| compound | symmetry | case | method | remark | result |
|---|---|---|---|---|---|
| Ti2NbPd9 | P4/mmm | - | MS-B86bl | - | DOS within ~0.4 eV of E_F 1.059 states/eV per atom |
| Fe3 O4 | Amm2, no. 38 | lead on the iron site (Pb_Fe) (site 2 of 2), 1 in 18 | DFT-PBEsol | doubtful: it relaxed to a cell whose proportions differ from the given one's by over 8% | DOS within ~0.4 eV of E_F 0.568 states/eV per atom; spin polarization near the Fermi level -6.27 %; cell spin magnetic moment 3.875 μ_B; largest single-site spin moment (m_max) 3.518 μ_B |
| Ag2 Cu5 Ni1 | R3m, no. 160 | lithium on the copper site (Li_Cu) (site 2 of 5), 5% Li | DFT-PBEsol | - | DOS within ~0.4 eV of E_F 0.461 states/eV per atom; spin polarization near the Fermi level -4.62 %; largest single-site spin moment (m_max) 0.092 μ_B |
| Ta5Rh | Cmmm | neutral Rh-on-Ta antisite (next to 2 Rh and 12 Ta), 36-atom cell | DFT-HSE06 | - | DOS within ~0.4 eV of E_F 0.596 states/eV per atom |
| C2 In1 Nb4 Si1 | P-6m2, no. 187 | neutral vacancy on the niobium sublattice (V_Nb) (site 2 of 2), 32-atom cell | DFT-HSE06 | - | DOS within ~0.4 eV of E_F 0.372 states/eV per atom |
| C5 Ta2 Ti2 W1 | R-3m, no. 166 | - | DFT-PBEsol | - | DOS within ~0.4 eV of E_F 0.322 states/eV per atom |
| Al1 C1 Nb3 | Cmcm, no. 63 | neutral vacancy on the carbon sublattice (V_C), 30-atom cell | DFT-HSE06 | - | DOS within ~0.4 eV of E_F 0.375 states/eV per atom |
| orthorhombic PtSi | - | cadmium on the silicon site (Cd_Si), 1 in 16 | r2SCAN+rVV10 | - | DOS within ~0.4 eV of E_F 0.222 states/eV per atom |